PBEsol on rescaled r2SCAN geometries predicts that C at a vacancy trap on the N sublattice of N1 V2 (P-31m, trigonal) (energetically preferred N site, 6 V in the coordination shell of C) (remark: not checked against measurements; the lowest interstitial has a host atom off its site, which may take a high barrier to reach; in the undisturbed crystal it would dissolve less, bind to vacancies more strongly and perhaps move faster) has a binding energy of interstitial C to the vacancy (positive if they attract, without zero-point energy) of 2.08 eV and a binding energy of interstitial C to the vacancy (positive if they attract, with zero-point energy from r2SCAN) of 2.08 eV.